| Formula | Space group | Case | Functional | Remark | Result |
|---|---|---|---|---|---|
| Cu4Sr2AsSb3 | P-4m2, no. 115 | neutral Sr vacancy (V_Sr), 30-atom simulation cell, with respect to the elemental phases | r²SCAN+SOC | doubtful: it includes the strain energy of another functional's geometry | E_f 3.59 eV |
| Al2InB3N6 | Cm, no. 8 | neutral N vacancy (V_N) (site 1 of 6), calculated in a cell of 36 atoms | r²SCAN | - | mean outward relaxation of the nearest neighbours around the defect 0.223 Å; maximum host-atom displacement 0.989 Å |
| TaHfVC3 | P3m1, no. 156 | - | TM | - | density of electronic states g(E) within roughly 0.4 eV on either side of the Fermi level 0.365 states/eV per atom |
| (100)-oriented PtZr2Si2 surface | Immm, no. 71 | 3.8 Å thin film | PBEsol | - | surface formation energy 2.41 J m⁻² |
| InCu4Sr2Ge3 | P-4m2, no. 115 | neutral Ge vacancy (V_Ge) (4-fold site), 30-atom simulation cell, with respect to the elemental phases | OFR2 | doubtful: it includes the strain energy of another functional's geometry | E_f 1.36 eV |
| (111)-oriented Tl3Sr surface | Pm-3m, no. 221 | 11.3 Å thin film | r²SCAN | doubtful: the cells may differ in a second way, such as a distortion that only some of them made, so their differences needn't come from the stated change | E_vac − E_F 3.30 eV |
| Ga3PdPt4Sr2 | P-4m2, no. 115 | - | HSEsol | - | density of electronic states g(E) within roughly 0.4 eV on either side of the Fermi level 0.357 states/eV per atom |
| NiPt2Co2Fe11 | Pmm2, no. 25 | neutral Fe vacancy (V_Fe) (next to 8 Fe), 32-atom simulation cell, with respect to the elemental phases | SevenNet-l3i5 (machine-learned potential) | - | E_f 1.38 eV |
| Ni6Fe5Ge | Immm, no. 71 | - | SevenNet-l3i5 (machine-learned potential) | - | Hill shear modulus 55.45 GPa; VRH-averaged elastic modulus E 149.1 GPa; VRH Poisson's ratio 0.344; longitudinal wave velocity of the polycrystalline aggregate 5.263 km/s; shear sound speed (polycrystalline) 2.565 km/s; Θ_D (elastic) 379.4 K |
| MnTaTi | I4mm, no. 107 | - | HSE06 | doubtful: it includes the strain energy of another functional's geometry | ΔH_f 0.28 eV per atom |
| BaPdP | P-6m2 | - | r²SCAN+SOC | doubtful | density of electronic states g(E) within roughly 0.4 eV on either side of the Fermi level 0.670 states/eV per atom |
| Zn3BeS4 | P-43m, no. 215 | - | PBEsol | - | average high-frequency dielectric constant 5.911; long-wavelength index of refraction (isotropic average) 2.431; optical birefringence (extraordinary minus ordinary) 0.000 |